Computed values

Calculations on the gas-phase ion-pair formation e⁻ + VF4 → VF3⁺ + F⁻ + e⁻ with CCSD(T)//ωB97X-D3(BJ) (remark: not checked against measurements; some of this molecule's thresholds have a large triples correction; a structure keeps a stray imaginary mode) yield a 0 K thermochemical limit for the reaction of 11.45 eV.

Calculations on the gas-phase ion-pair dissociation e⁻ + Zn(GeH₃)Cl → Zn(GeH₃)⁺ + Cl⁻ + e⁻ with CCSD(T)//ωB97X-D3(BJ) (remark: not checked against measurements) yield a 0 K thermochemical limit for the reaction of 7.92 eV.

Calculations on the gas-phase electron-impact dissociative ionization RhI(CO)₂ + e⁻ → I⁺ + Rh(CO)₂ + 2e⁻ with CCSD(T)//ωB97X-D3(BJ) (remark: not checked against measurements; includes a large, rough spin-orbit shift) yield a 0 K thermochemical limit for the reaction of 12.95 eV.

Calculations on the gas-phase dissociative ionization e⁻ + SiCl2(NHMe2) → SiCl2 + HNMe2⁺ + 2 e⁻ with B2GP-PLYP-D3(BJ)//ωB97X-D3(BJ) (remark: not checked against measurements) yield a 0 K thermochemical limit for the reaction of 9.40 eV.

Calculations on the ionizing electron–Sc(NH₂)₂ collision in the gas phase that yields the Sc(NH₂) cation, a neutral NH₂ fragment and 2 free electrons with r2SCAN-D4//ωB97X-D3(BJ) (remark: not checked against measurements) yield a 0 K thermochemical limit for the reaction of 9.78 eV.

With r2SCAN-D4//ωB97X-D3(BJ), we obtain for the gas-phase dissociative ionization e⁻ + CH2FCH2 → C2H3F⁺ + H + 2 e⁻ (parent molecule: 2-fluoroethyl radical) (remark: not checked against measurements) a 0 K thermochemical limit for the reaction of 11.54 eV.

With ωB97M-V//ωB97X-D3(BJ), we obtain for the ionizing electron–Ru(CO)₄(N₂) collision in the gas phase that yields the Ru(CO)₄ cation, a neutral N₂ fragment and 2 free electrons (remark: not checked against measurements; far from the other functionals) a 0 K thermochemical limit for the reaction of 7.44 eV.

Calculations on the gas-phase dissociative electron attachment e⁻ + Zn(OH)(hfac) → Zn(OH)⁻ + hfac (hfac: hexafluoroacetylacetonato) with PBE0-D3(BJ)//ωB97X-D3(BJ) (remark: not checked against measurements) yield a 0 K thermochemical limit for the reaction of 2.71 eV.

With PBE0-D3(BJ)//ωB97X-D3(BJ), we obtain for the gas-phase electron–TaClBr₃ collision process yielding the TaClBr₂⁺ fragment ion, a neutral Br atom and 2 free electrons (remark: not checked against measurements) a 0 K thermochemical limit for the reaction of 11.15 eV.

With ωB97M-V//ωB97X-D3(BJ), we obtain for the gas-phase electron-impact dissociative ionization HfOCl₂ + e⁻ → Cl⁺ + HfOCl + 2e⁻ (remark: not checked against measurements) a 0 K thermochemical limit for the reaction of 18.02 eV.

With r2SCAN-D4//ωB97X-D3(BJ), we obtain for the gas-phase DEA pathway of SiH(OH)₃ with SiH(OH)₂⁻ as the ionic fragment and OH as the neutral fragment (remark: not checked against measurements) a 0 K thermochemical limit for the reaction of 4.62 eV.

With r2SCAN-D4//ωB97X-D3(BJ), we obtain for the gas-phase dissociative electron attachment e⁻ + Ni(CO)3(thf) → Ni(CO)2(thf)⁻ (as loosely held pieces) + CO (thf: tetrahydrofuran) (remark: not checked against measurements; the double hybrid and the other functionals disagree) a 0 K thermochemical limit for the reaction of 1.17 eV.

Calculations on the electron-impact fragmentation of Ni(CO)₂(N₂) gas into the anion Ni(CO)(N₂)⁻ and the cation CO⁺ with B2GP-PLYP-D3(BJ)//ωB97X-D3(BJ) (remark: not checked against measurements; the double hybrid and the other functionals disagree; spin-contaminated) yield a 0 K thermochemical limit for the reaction of 17.27 eV.

Calculations on the gas-phase dissociative ionization e⁻ + WF2(NH2) → WF(NH2) + F⁺ + 2 e⁻ with B2GP-PLYP-D3(BJ)//ωB97X-D3(BJ) (remark: not checked against measurements; a ground state's spin is unsure) yield a 0 K thermochemical limit for the reaction of 23.14 eV.

With r2SCAN-D4//ωB97X-D3(BJ), we obtain for the gas-phase dissociative electron attachment e⁻ + tBuCHO → tBu + HCO⁻ (parent molecule: 2,2-dimethylpropanal) (remark: not checked against measurements) a 0 K thermochemical limit for the reaction of 2.85 eV.

With B2GP-PLYP-D3(BJ)//ωB97X-D3(BJ), we obtain for SiCl₂Br⁻ formation by electron attachment to gas-phase SiCl₂Br₂ with loss of a neutral bromine atom (remark: not checked against measurements) a 0 K thermochemical limit for the reaction of 0.89 eV.

Calculations on the gas-phase ion-pair formation e⁻ + Mo(CO)5(PMe3) → Mo(CO)4(PMe3)⁻ + CO⁺ + e⁻ with r2SCAN-D4//ωB97X-D3(BJ) (remark: not checked against measurements) yield a 0 K thermochemical limit for the reaction of 14.10 eV.

With PBE0-D3(BJ)//ωB97X-D3(BJ), we obtain for the gas-phase electron-impact dissociative ionization InClI₂ + e⁻ → I⁺ + InClI + 2e⁻ (remark: not checked against measurements) a 0 K thermochemical limit for the reaction of 12.92 eV.

Calculations on the gas-phase dissociative ionization e⁻ + ZrF4(py) → ZrF3(py) + F⁺ + 2 e⁻ (py: pyridine) with r2SCAN-D4//ωB97X-D3(BJ) (remark: not checked against measurements) yield a 0 K thermochemical limit for the reaction of 23.87 eV.

With CCSD(T)//ωB97X-D3(BJ), we obtain for the gas-phase dissociative ionization e⁻ + HfCl → Hf + Cl⁺ + 2 e⁻ (remark: not checked against measurements; an atom's spin-orbit lowering may be too small) a 0 K thermochemical limit for the reaction of 18.01 eV.

Calculations on dissociative electron attachment to gas-phase AlBr producing Al⁻ and Br with PBE0-D3(BJ)//ωB97X-D3(BJ) (remark: not checked against measurements) yield a 0 K thermochemical limit for the reaction of 3.94 eV.

With r2SCAN-D4//ωB97X-D3(BJ), we obtain for electron-attachment-induced dissociation of gaseous SnO into O⁻ and a neutral tin atom (remark: not checked against measurements; an atom's spin-orbit lowering may be too small) a 0 K thermochemical limit for the reaction of 3.95 eV.

Calculations on the gas-phase ion-pair formation e⁻ + Mo(vinyl)F5 → Mo(vinyl)F4⁺ + F⁻ + e⁻ with ωB97M-V//ωB97X-D3(BJ) (remark: not checked against measurements) yield a 0 K thermochemical limit for the reaction of 8.89 eV.

Calculations on the gas-phase ion-pair dissociation e⁻ + RhOCl₂ → RhCl₂⁺ + O⁻ + e⁻ with CCSD(T)//ωB97X-D3(BJ) (remark: not checked against measurements; some of this molecule's thresholds have a large triples correction; a ground state's spin is unsure) yield a 0 K thermochemical limit for the reaction of 12.39 eV.

Calculations on the gas-phase ion-pair formation e⁻ + GeCl3(Me-amd) → GeCl2(Me-amd)⁺ + Cl⁻ + e⁻ (Me-amd: N,N'-dimethylacetamidinato) with PBE0-D3(BJ)//ωB97X-D3(BJ) (remark: not checked against measurements) yield a 0 K thermochemical limit for the reaction of 6.04 eV.

Calculations on the gas-phase dissociative ionization e⁻ + ZrCl2(OEt) → ZrCl(OEt) + Cl⁺ + 2 e⁻ with B2GP-PLYP-D3(BJ)//ωB97X-D3(BJ) (remark: not checked against measurements; a ground state's spin is unsure) yield a 0 K thermochemical limit for the reaction of 18.31 eV.

Calculations on the gas-phase dissociative ionization e⁻ + CH2FCl → CH2Cl⁺ + F + 2 e⁻ with B2GP-PLYP-D3(BJ)//ωB97X-D3(BJ) (remark: this method's mean absolute error is over its lab check's limit) yield a 0 K thermochemical limit for the reaction of 13.30 eV.

With r2SCAN-D4//ωB97X-D3(BJ), we obtain for the gas-phase dissociative electron attachment e⁻ + InHMe → InH⁻ + CH3 (remark: not checked against measurements) a 0 K thermochemical limit for the reaction of 0.66 eV.

Calculations on the gas-phase dissociative ionization e⁻ + 1-C4H8 → CH3CH2CHCH⁺ (rearranged) + H + 2 e⁻ (parent molecule: 1-butene) with CCSD(T)//ωB97X-D3(BJ) yield a 0 K thermochemical limit for the reaction of 11.96 eV.

With r2SCAN-D4//ωB97X-D3(BJ), we obtain for the gas-phase ion-pair dissociation e⁻ + GeH(OH)₂ → Ge(OH)₂⁺ + H⁻ + e⁻ (remark: not checked against measurements) a 0 K thermochemical limit for the reaction of 10.04 eV.

Calculations on the ionizing electron–Sc(NCO)₃ collision in the gas phase that yields the Sc(NCO)₂ cation, a neutral NCO fragment and 2 free electrons with B2GP-PLYP-D3(BJ)//ωB97X-D3(BJ) (remark: not checked against measurements) yield a 0 K thermochemical limit for the reaction of 12.22 eV.

With B2GP-PLYP-D3(BJ)//ωB97X-D3(BJ), we obtain for the gas-phase dissociative electron attachment e⁻ + W(OH) → W + OH⁻ (remark: not checked against measurements; includes a large, rough spin-orbit shift; a ground state's spin is unsure) a 0 K thermochemical limit for the reaction of 2.90 eV.